According to PBEsol, YMnGe (space group Pnma) has a density of states within about 0.4 eV of the Fermi level of 0.794 states/eV per atom and a largest spin moment on one atom of 3.076 μB. According to PBEsol+DMFT, a La_Sr center in tetragonal MnSrBaO₄ (space group I4mm, tetragonal) (site fraction 1/4) has a largest lasting moment of a d shell in the paramagnet of 3.434 μB and a largest instantaneous moment of a d shell of 3.605 μB.